Ca2Pd6B [Fm-3m], (111) surface by DFT-r2SCAN → workfunction 3.90 eV